First-principles data

Ta2W, (001) slab, ~10 Å thick, outermost Ta replaced by Nb / vdW-DF3-opt2 / electronic DOS in a window of about ±0.2 eV centered on the Fermi energy 1.151 states/eV per atom
HfZrS2Te2 [P2/m], sheet, 3 layers / r2SCAN+rVV10 (remark: doubtful) / work function Φ 5.13 eV